First-principles data

Task: estimate the r²SCAN result for an O atom (bonded to 2 In, 1 Ga and 1 Zn; to 1 In, 1 Ga and 1 Zn without the defect; 3.89 Å from the defect) at an O vacancy (charge +2; the missing O was bonded to 2 Ga and 1 Zn; nearest metals Ga at 2.1 Å, Zn at 2.2 Å, Ga at 2.6 Å, Zn at 3.0 Å and In at 3.2 Å) in InGaZnO4 in the amorphous state (remark: such values missed their lab check; a learned potential made the glass).
Answer: C_Q(¹⁷O) -3.83 MHz and asymmetry parameter η of the electric field gradient tensor 0.76

Task: estimate the LAK on r²SCAN geometries result for an O atom (neighbours Ga at 1.86 Å (which has 4 O), Ga at 1.98 Å (4 O), Zn at 2.06 Å (4 O), Zn at 2.08 Å (4 O); 3.01 Å from the defect) at an O vacancy (charge 0; the missing O was bonded to 2 Ga and 1 Zn; nearest metals Ga at 1.3 Å, Ga at 1.7 Å, Zn at 2.3 Å, Ga at 3.1 Å and Zn at 3.1 Å) in amorphous In-Ga-Zn-O (In:Ga:Zn = 1:3:6) (remark: such values missed their lab check; a learned potential made the glass).
Answer: C_Q(¹⁷O) -3.12 MHz and asymmetry parameter η of the electric field gradient tensor 0.29

Q: What does HSE06 on r²SCAN geometries give for an O atom (bonded to 1 In, 1 Ga and 1 Zn; 3.70 Å from the defect) at an O vacancy (charge +2; the missing O was bonded to 2 In and 2 Zn; nearest metals Zn at 2.3 Å, In at 2.5 Å, Zn at 2.6 Å, In at 3.1 Å and In at 3.3 Å) in amorphous In-Ga-Zn oxide (In:Ga:Zn = 4:2:3) (remark: such values missed their lab check; a learned potential made the glass)?
A: The C_Q(¹⁷O) is 4.38 MHz.

Q: What does LAK on r²SCAN geometries give for an O atom (bonded to 1 In and 2 Ga; 3.41 Å from the defect) at interstitial H (charge -1; as a hydroxyl; nearest metals Ga at 2.6 Å, Ga at 2.6 Å, In at 2.8 Å, Ga at 3.1 Å and Ga at 3.1 Å) in amorphous In-Ga-O with In:Ga = 1:5 (remark: such values missed their lab check; a learned potential made the glass; metals trap two of the electrons, and in HSE06 such forms are almost never as stable as charge +1)?
A: The C_Q(¹⁷O) is 4.59 MHz.

Task: estimate the r²SCAN result for an O atom (bonded to 1 In, 1 Ga and 1 Zn; 3.56 Å from the defect) at interstitial H (charge +1; as a hydroxyl; nearest metals Zn at 2.2 Å, Zn at 2.4 Å, Ga at 2.4 Å, Zn at 2.5 Å and Zn at 2.5 Å) in amorphous In-Ga-Zn-O (In:Ga:Zn = 1:3:2) (remark: such values missed their lab check; a learned potential made the glass).
Answer: C_Q(¹⁷O) 5.11 MHz and asymmetry parameter η of the electric field gradient tensor 0.21

Task: estimate the HSE06 on r²SCAN geometries result for an O atom (bonded to 3 In and 1 Zn; 2.88 Å from the defect) at an O vacancy (charge +2; the missing O was bonded to 3 In and 1 Zn; nearest metals Zn at 2.1 Å, In at 2.5 Å, In at 2.8 Å, In at 2.9 Å and Zn at 3.2 Å) in amorphous In-Ga-Zn-O (In:Ga:Zn = 5:1:3) (remark: such values missed their lab check; a learned potential made the glass; includes a lasting rearrangement of the glass).
Answer: C_Q(¹⁷O) -3.34 MHz

Q: What does HSE06 on r²SCAN geometries give for an O atom (bonded to 1 In and 3 Zn; 2.56 Å from the defect) at interstitial H (charge -1; as H on metal; nearest metals Zn at 1.8 Å, In at 1.9 Å, Zn at 2.0 Å, Zn at 3.0 Å and In at 3.1 Å) in amorphous In-Zn-O with In:Zn = 1:1 (remark: such values missed their lab check; a learned potential made the glass; it may ionize in a larger cell; usually not the lowest form at this charge; the sign means little, as η is near 1)?
A: The C_Q(¹⁷O) is -1.86 MHz.

Task: estimate the r²SCAN result for an O atom (bonded to 1 Ga and 3 Zn; 3.64 Å from the defect) at an O vacancy (charge +2; the missing O was bonded to 2 In and 1 Ga; nearest metals In at 2.3 Å, In at 2.4 Å, Ga at 2.6 Å, Zn at 3.4 Å and Ga at 3.5 Å) in amorphous In-Ga-Zn-O (In:Ga:Zn = 3:1:2) (remark: such values missed their lab check; a learned potential made the glass).
Answer: C_Q(¹⁷O) 0.77 MHz and asymmetry parameter η of the electric field gradient tensor 0.24

Q: What does HSE06 on r²SCAN geometries give for an O atom (bonded to 1 In and 2 Zn; 3.44 Å from the defect) at an O vacancy holding one H (charge -1; as H on metal; the missing O was bonded to 1 Ga and 2 Zn; nearest metals Zn at 1.6 Å, Ga at 1.6 Å, Zn at 2.2 Å, Zn at 2.6 Å and In at 3.3 Å) in amorphous In-Ga-Zn-O (In:Ga:Zn = 2:1:1) (remark: such values missed their lab check; a learned potential made the glass; the structure isn't a minimum in HSE06; it may ionize in a larger cell; metals trap two of the electrons, and in HSE06 such forms are almost never as stable as charge +1)?
A: The C_Q(¹⁷O) is 4.85 MHz.

Q: What does HSE06 on r²SCAN geometries give for an O atom (bonded to 1 In and 2 Zn; 2.73 Å from the defect) at interstitial H (charge -1; as a hydroxyl; nearest metals Ga at 2.4 Å, Zn at 2.4 Å, Ga at 2.6 Å, In at 2.8 Å and Zn at 2.9 Å) in amorphous In-Ga-Zn-O (In:Ga:Zn = 2:2:1) (remark: such values missed their lab check; a learned potential made the glass; it may ionize in a larger cell; metals trap two of the electrons, and in HSE06 such forms are almost never as stable as charge +1)?
A: The C_Q(¹⁷O) is 5.37 MHz.

Q: What does LAK on r²SCAN geometries give for an O atom (bonded to 4 In; 3.84 Å from the defect) at an O vacancy (charge +2; the missing O was bonded to 3 In; nearest metals In at 2.1 Å, In at 2.5 Å, In at 3.3 Å, In at 3.4 Å and In at 3.5 Å) in In2O3 in the amorphous state (remark: such values missed their lab check; a learned potential made the glass; includes a lasting rearrangement of the glass)?
A: The C_Q(¹⁷O) is -3.14 MHz.

Task: estimate the r²SCAN result for an O atom (bonded to 2 In and 2 Zn; 2.92 Å from the defect) at an O vacancy (charge 0; the missing O was bonded to 2 In and 2 Zn; nearest metals Zn at 1.6 Å, In at 1.7 Å, In at 2.4 Å, Zn at 2.4 Å and Zn at 3.7 Å) in amorphous In-Ga-Zn-O (In:Ga:Zn = 2:1:3) (remark: such values missed their lab check; a learned potential made the glass).
Answer: C_Q(¹⁷O) -3.28 MHz and asymmetry parameter η of the electric field gradient tensor 0.75